DFT results

* GeBiSbSe₄ (space group Cm): PET-OMat-S (machine-learned potential) (remark: doubtful: it includes the strain energy of another functional's geometry) energy relative to the Pm order with 67% unlike pairs 0.289 meV/atom
* Ag8Al3Ga3 (space group Pm), Pm order with 29% unlike pairs: HSE12s (remark: doubtful: it includes the strain energy of another functional's geometry) energy relative to the Pm order with 67% unlike pairs -2.915 meV/atom